Computed values

Crystal; Symmetry; System; Functional; Remark; Result
KGdSSe; No. 160; in the KLaSSe lattice; PBEsol; -; highest spin moment of any atom 6.771 μB
Ba2ZrS2Te2; No. 139; -3% uniaxial deformation along [001]; r2SCAN; -; atomic volume 31 Å^3/atom
NpRh2Ge2; No. 139; +1% isotropic strain within the (110) plane; r2SCAN; -; net spin moment 0.9 μB/atom
Cu2PbTe3; No. 44; external pressure of 2 GPa; r2SCAN+rVV10+SOC; -; DOS within ~0.2 eV of EF 0.443 states/eV per atom
MnCo8Pt2Pd; No. 38; -; MACE-MPA-0 (machine-learned potential); without LO-TO splitting; top zone-centre optical mode 228 cm⁻¹
Pb3ZnTe4; R-3m; -; PBEsol; -; formation energy from the elements -0.3 eV per atom
stannite CZGeSe; No. 121; uniaxially strained by +3% along [110], zero transverse strain; r2SCAN; -; "mean nearest-neighbour distance 2.426 Å; minimum first-shell coordination distance d_min of Ge 2.427 Å; distance from germanium to the furthest atom in its first coordination sphere 2.441 Å"
Sn4Ge2S3Te3; No. 10; -; SevenNet-l3i5 (machine-learned potential); -; formation energy from the elements -0.2 eV per atom
TiTaFeNi; F-43m; -; BLYP; doubtful: it includes the strain energy of another functional's geometry; formation energy from the elements -0.2 eV per atom
Ca6VSO7; No. 216; -; PBEsol; -; "spin polarization around the Fermi energy 98.86 %; highest spin moment of any atom 0.854 μB"
Cd3Zn5S6Te2; No. 156; -; HSE06; -; atomic volume 24 Å^3/atom
Fe6GaGe; P4/mmm; -; GAM; -; "DOS within ~0.2 eV of EF 0.565 states/eV per atom; spin polarization around the Fermi energy -23.16 %; highest spin moment of any atom 2.652 μB"